Formula	Space group	System	Theory	Remark	Result
3C-SiC	F-43m, cubic	B_C center, 3C polytype, charge 0, spin 1/2, about C1 symmetry, nucleus: C with 4 Si at 1.88 to 1.90 Å, 3.14 Å from the atom with the most spin	r2SCAN on HSE06 geometries	-	Voronoi spin population of the atom 0.050 electrons
Si-I	-	H_i center, charge 0, spin 1/2, about D3d symmetry, nucleus: Si with 4 Si at 2.36 Å, 6.68 Å from the atom with the most spin, mean of 6 alike	HSE06	this charge is never the stable one; probably depends on the cell's size	Voronoi spin population of the atom 0.001 electrons; PAW-sphere s spin population of the atom 0.001 electrons